Calculated properties

K₄Rb₄Se₃S (space group Pm) by r²SCAN -> mean electron effective mass 0.30 electron masses
Hf₂TiO₆ (space group P3̄1m) by WC -> volume 11.4 Å³ per atom